Computed values

According to r²SCAN-D4//ωB97X-D3(BJ), the gas-phase dissociative ionization e⁻ + Mg(OH)(dmap) → Mg(OH) + dmap⁺ (rearranged) + 2 e⁻ (dmap: 1-dimethylamino-2-propoxo) (remark: not checked against measurements) has a thermochemical threshold energy at 0 K of 9.06 eV.

According to PBE0-D3(BJ)//ωB97X-D3(BJ), dissociative electron attachment to gas-phase HfCl3(NH3) giving HfCl2(NH3)⁻ (a weakly bound complex of fragments) + Cl (remark: not checked against measurements) has a thermochemical threshold energy at 0 K of 4.76 eV.